DFT results

1. melt-quenched amorphous InGaZnO4 (quench rate 270 K/ps), Zn atom (bonded to 3 O; to 4 O without the defect; 1.74 Å from the defect) at an O vacancy (charge 0; the missing O was bonded to 2 In and 1 Zn; nearest metals Zn at 1.7 Å, In at 1.8 Å, In at 2.3 Å, Ga at 3.2 Å and Ga at 3.2 Å): DFT-r2SCAN (remark: not checked against measurements; a learned potential made the glass; with the core hole its sign may differ) initial-state Zn 1s binding-energy shift (relative to its element's mean in the defect-free film) 0.14 eV, initial-state Zn 1s binding-energy shift (relative to the same atom without the defect) 0.88 eV